Ti₃TaNb₂GeSi₂ (space group Imm2) | DFT-PBEsol | density of states within about 0.4 eV of the Fermi level 0.777 states/eV per atom | energy relative to the Amm2 order -0.130 meV/atom